DFT results

r2SCAN+D4 gives AgAuCd2Ga2Te6 (P1) an energy relative to the composition-weighted average of AgCdGaTe3 and AuCdGaTe3 in their Cm forms of 0.992 meV per atom.